Computed values

We ran r2SCAN+D4 on Mg2ZnO3 (Cmc21) (remark: doubtful: it includes the strain energy of another functional's geometry) and found that its energy of mixing from ZnO and MgO in the P63mc structure is -4.147 meV/atom.

When MgZn5O6 (P31m) is calculated with HSE (remark: doubtful: it includes the strain energy of another functional's geometry), the energy of mixing from ZnO and MgO in the P63mc structure is -3.550 meV/atom.